We ran r2SCAN meta-GGA on Sc4AgGa3 (P4/mmm) and found that its product of resistivity and electron mean free path along the least favourable axis is 20.8 ×10⁻¹⁶ Ω m². When La8SbAs3Te4 (R-3m) is calculated with r2SCAN+rVV10, the product of resistivity and electron mean free path along the least favourable axis is 35.0 ×10⁻¹⁶ Ω m². When Pd6Zn5As (Immm) is calculated with r2SCAN meta-GGA, the product of resistivity and electron mean free path along the least favourable axis is 24.8 ×10⁻¹⁶ Ω m². When Bi2CuSnS5 (Cmc21) is calculated with r2SCAN meta-GGA, the product of resistivity and electron mean free path along the least favourable axis is 56.8 ×10⁻¹⁶ Ω m². When Ce3Pb5Sn2 (Cmmm) is calculated with r2SCAN meta-GGA, the product of resistivity and electron mean free path along the least favourable axis is 30.8 ×10⁻¹⁶ Ω m² and the transport spin polarisation is -3 %. We ran r2SCAN meta-GGA on Gd3IrGa2AlGe2 (Amm2) and found that its product of resistivity and electron mean free path along the least favourable axis is 45.4 ×10⁻¹⁶ Ω m². We ran r2SCAN meta-GGA on La3Al2Si4 (C2/m) and found that its product of resistivity and electron mean free path along the least favourable axis is 27.0 ×10⁻¹⁶ Ω m². We ran r2SCAN meta-GGA on Sr4GaP (Cmmm) and found that its product of resistivity and electron mean free path along the least favourable axis is 53.1 ×10⁻¹⁶ Ω m² and its transport spin polarisation is 46 %. When Mg3Rh2Pt (Cmmm) is calculated with r2SCAN meta-GGA, the product of resistivity and electron mean free path along the least favourable axis is 11.2 ×10⁻¹⁶ Ω m². We ran r2SCAN meta-GGA on PbNb3S6 (P63/mcm) and found that its product of resistivity and electron mean free path along the least favourable axis is 732 ×10⁻¹⁶ Ω m². We ran r2SCAN meta-GGA on Mg3Ga (P63/mmc) and found that its product of resistivity and electron mean free path along the least favourable axis is 10.6 ×10⁻¹⁶ Ω m². When SmPd2Ga2 (I4/mmm) is calculated with r2SCAN meta-GGA, the product of resistivity and electron mean free path along the least favourable axis is 11.9 ×10⁻¹⁶ Ω m².